Mg3N2 in P63/mmc, -1.5% biaxial strain in the (0001) plane by DFT-LDA => minimum optical phonon frequency ω<sub>min</sub> at the Γ point (imaginary modes negative) 138.1 1/cm
GeSi4 in R-3m by r2SCAN meta-GGA => minimum optical phonon frequency ω<sub>min</sub> at the Γ point (imaginary modes negative) 66.89 1/cm, direction-averaged lattice contribution to the thermal conductivity at room temperature 71.53 W/m-K, κ<sub>L</sub> perpendicular to c at room temperature 83.63 W/m-K, c-axis lattice thermal conductivity at room temperature 47.34 W/m-K, isotopically pure lattice thermal conductivity κ<sub>pure</sub> at room temperature, averaged over x, y and z 81.59 W/m-K [experimental value: Si0.8Ge0.2 (alloy, Fd-3m): thermal conductivity = 9 W/(m K) (298 K, bulk alloy, approximate)]
Y<sub>2</sub>O<sub>3</sub> in Pbcn, at 5 GPa by DFT (PBEsol) => minimum optical phonon frequency ω<sub>min</sub> at the Γ point (imaginary modes negative) 93.87 1/cm, direction-averaged optical dielectric constant 4.388, n<sub>∞</sub> (orientational average) 2.095 [experimental value: Y2O3 (Ia-3) at ambient pressure: electronic permittivity = 3.64, refractive index = 1.92 (average index)]
MgAgAl<sub>4</sub> in C2/m, biaxial ε<sub>∥</sub> = +2.4%, (001) plane by DFT (PBEsol) => minimum optical phonon frequency ω<sub>min</sub> at the Γ point (imaginary modes negative) 76.55 1/cm
Ga2Al3P4As in Imm2, at 4 GPa by GFN1-xTB (tight binding) => minimum optical phonon frequency ω<sub>min</sub> at the Γ point (imaginary modes negative) 61.89 1/cm
Mn<sub>3</sub>Rh in Pm-3m, biaxial ε<sub>∥</sub> = +2.25%, (001) plane by DFT (PBEsol) (remark: doubtful) => minimum optical phonon frequency ω<sub>min</sub> at the Γ point (imaginary modes negative) 164.4 1/cm
SrRhSn in P4/nmm, +2% [110] uniaxial strain by MACE-MPA-0 (machine-learned potential) => minimum optical phonon frequency ω<sub>min</sub> at the Γ point (imaginary modes negative) 64.61 1/cm
RuRh<sub>2</sub>Ag in P3m1 by r2SCAN meta-GGA => minimum optical phonon frequency ω<sub>min</sub> at the Γ point (imaginary modes negative) 62.90 1/cm
FeTaF<sub>6</sub> in Fm-3m by PET-OMat-S (machine-learned potential) => minimum optical phonon frequency ω<sub>min</sub> at the Γ point (imaginary modes negative) 52.05 1/cm
AgInGa4S4Se4 in P-42m, +0.75% shear strain between [110] and [001] by HSE06 hybrid DFT => minimum optical phonon frequency ω<sub>min</sub> at the Γ point (imaginary modes negative) 41.02 1/cm
HfTiN<sub>2</sub> in I4<sub>1</sub>/amd by DFT (PBEsol) => minimum optical phonon frequency ω<sub>min</sub> at the Γ point (imaginary modes negative) 137.8 1/cm, phonon-limited basal-plane resistivity at room temperature 19.53 μΩ cm, phonon-limited electrical resistivity ρ<sub>c</sub> at room temperature 23.25 μΩ cm, total EPC strength λ 0.854, electron mean free path at room temperature 3.449 nm
Al$_{2}$GaInSb$_{4}$ in I$\bar{4}$, #82 by HSE06 hybrid DFT => minimum optical phonon frequency ω<sub>min</sub> at the Γ point (imaginary modes negative) 57.81 1/cm